Formula; Space group; System; Functional; Result
SiP; I4/m; temperature: 300, carriers: holes, doping: 19; DFT-r2SCAN; "effective polar phonon frequency in energy units 48 meV; longitudinal elastic modulus (AMSET input) 89 GPa"
NaSrHgBi; P4_2/mmc; -; phonons at Γ and the response to a field (r2SCAN+rVV10); effective polar phonon frequency in energy units 8 meV